First-principles data

We ran DFT (PBEsol) on Ta3W2C5 (R-3m) and found that its wavenumber of the lowest-lying optical phonon at the Brillouin zone centre (negative if imaginary) is 58.44 cm-1.

When TaNbN2 (P4/mmm) is calculated with PET-OMAD-S (machine-learned potential), the wavenumber of the lowest-lying optical phonon at the Brillouin zone centre (negative if imaginary) is -272.6 cm-1.

We ran MACE-MPA-0 (machine-learned potential) on HfNb3WC5 (R3m) and found that its wavenumber of the lowest-lying optical phonon at the Brillouin zone centre (negative if imaginary) is -36.89 cm-1.

When In2AlP3 (I-4m2) is calculated with GFN1-xTB (tight binding), the wavenumber of the lowest-lying optical phonon at the Brillouin zone centre (negative if imaginary) is 56.04 cm-1.

We ran GFN1-xTB (tight binding) on SnSi7 (P-43m) and found that its wavenumber of the lowest-lying optical phonon at the Brillouin zone centre (negative if imaginary) is 72.42 cm-1.

When WMo2CrN4 (P-3m1) is calculated with SevenNet-0 (machine-learned potential), the wavenumber of the lowest-lying optical phonon at the Brillouin zone centre (negative if imaginary) is -73.95 cm-1.

When Ca3CS (Pm-3m) is calculated with DFT-LDA, the wavenumber of the lowest-lying optical phonon at the Brillouin zone centre (negative if imaginary) is -107.0 cm-1.

We ran r2SCAN+D3(BJ)-ATM on alpha-vanadia (Pmmn) (at 2 GPa) and found that its wavenumber of the lowest-lying optical phonon at the Brillouin zone centre (negative if imaginary) is 62.13 cm-1, its direction-averaged optical dielectric constant is 5.389 and its n∞ (orientational average) is 2.321. In experiments on V2O5 (Pmmn) at ambient pressure, the electronic permittivity is 4 and the refractive index is 2.42.

We ran DFT (PBEsol) on LaBiAl2O6 (R32) and found that its wavenumber of the lowest-lying optical phonon at the Brillouin zone centre (negative if imaginary) is -81.36 cm-1, its direction-averaged optical dielectric constant is 5.911, its n∞ (orientational average) is 2.431 and its Δn (ne − no) is 0.031.

We ran MACE-MPA-0 (machine-learned potential) on BaPbHf2O6 (P4/mmm) (ε_biax = -3% in the (001) plane) and found that its wavenumber of the lowest-lying optical phonon at the Brillouin zone centre (negative if imaginary) is -70.55 cm-1.

We ran DFT (PBEsol) on InGaPSb (R3m) (ε_biax = +1.5% in the (0001) plane) and found that its wavenumber of the lowest-lying optical phonon at the Brillouin zone centre (negative if imaginary) is 46.68 cm-1.

When Li2BiSbO6 (P4/m) is calculated with PET-OMat-S (machine-learned potential), the wavenumber of the lowest-lying optical phonon at the Brillouin zone centre (negative if imaginary) is -220.7 cm-1.